First-principles data

Q: What does r2SCAN+rVV10 with HSE06 band edges give for orthorhombic AlGaN2 (100) [wurtzite (11-20)] on orthorhombic Ta3N5 (110)?
A: The valence band offset ΔEv (positive if lower in the substrate) is -0.21 eV and the conduction band offset ΔEc (positive if lower in the substrate) is 1.95 eV.